DFT results

TPSS run on CaLi2Si (space group P4/mmm), P4/mmm ordered phase, 33% dissimilar pairs (remark: doubtful) finished: density of states N(E) averaged over approximately E_F ± 0.4 eV = 0.515 states/eV per atom
GFN1-xTB (tight binding) run on Ti4SSe7 (space group P3m1) (remark: doubtful: it relaxed to a cell whose proportions differ from the given one's by over 8%) finished: density of states N(E) averaged over approximately E_F ± 0.4 eV = 1.323 states/eV per atom
PBEsol run on NbCrAs2Cl2 (space group P2/m) finished: density of states N(E) averaged over approximately E_F ± 0.4 eV = 0.622 states/eV per atom, largest atomic spin magnetic moment = 2.183 Bohr magnetons
PBEsol run on La3Ir4Fe4B6 (space group Fmm2) finished: density of states N(E) averaged over approximately E_F ± 0.4 eV = 0.527 states/eV per atom, spin polarisation near the Fermi level = -28.64 %, largest atomic spin magnetic moment = 0.848 Bohr magnetons
revPBE run on covellite cupric sulfide, [0001] axis strained uniaxially by +1.2% finished: density of states N(E) averaged over approximately E_F ± 0.4 eV = 0.351 states/eV per atom, E_strain = 1.113 meV per atom, uniaxial stress (tension positive) = 1.608 GPa
PBE run on Fe2MnSi (space group R-3m), under biaxial strain of +0.75% in the (11-20) plane (remark: doubtful) finished: density of states N(E) averaged over approximately E_F ± 0.4 eV = 0.742 states/eV per atom, largest atomic spin magnetic moment = 2.570 Bohr magnetons, E_strain = 1.652 meV per atom, average in-plane stress (tensile positive) = 3.308 GPa
r²SCAN run on Nb4Ti4C5 (space group Cm) finished: density of states N(E) averaged over approximately E_F ± 0.4 eV = 0.433 states/eV per atom
LDA run on SnGeGaSb3Te8 (space group Pm), [010] axis strained uniaxially by -2.4% finished: density of states N(E) averaged over approximately E_F ± 0.4 eV = 0.383 states/eV per atom, uniaxial stress (tension positive) = -1.335 GPa
r²SCAN run on Hf6CN5 (space group P-3m1) finished: density of states N(E) averaged over approximately E_F ± 0.4 eV = 0.264 states/eV per atom
PBE run on Co6ZrGe6 (space group P6/mmm), +2.25% shear deformation between [0001] and [1-100] finished: density of states N(E) averaged over approximately E_F ± 0.4 eV = 0.770 states/eV per atom, E_strain = 1.837 meV per atom, shear stress component = 1.957 GPa
PBE run on Ir3Ag2Cu (space group P3m1) finished: density of states N(E) averaged over approximately E_F ± 0.4 eV = 0.886 states/eV per atom
GFN1-xTB (tight binding) run on Mo2WNbS8 (space group Pmm2), [010] axis strained uniaxially by -2% finished: density of states N(E) averaged over approximately E_F ± 0.4 eV = 0.321 states/eV per atom, E_strain = 2.120 meV per atom, uniaxial stress (tension positive) = -2.018 GPa
LDA run on CaSi6 (space group Cmcm), on the lattice of BaSi6 finished: density of states N(E) averaged over approximately E_F ± 0.4 eV = 0.316 states/eV per atom
r²SCAN run on Pb3Ge7C2 (space group Cm), constrained to the Sn3Ge7C2 lattice finished: density of states N(E) averaged over approximately E_F ± 0.4 eV = 0.219 states/eV per atom
AM05 run on Ti2LiO4 spinel finished: density of states N(E) averaged over approximately E_F ± 0.4 eV = 0.332 states/eV per atom
PBEsol run on W3Mo5N8 (space group P3m1) (remark: doubtful: the average over energy may be far from the value at the Fermi level itself, and can even change the other way) finished: density of states N(E) averaged over approximately E_F ± 0.4 eV = 0.401 states/eV per atom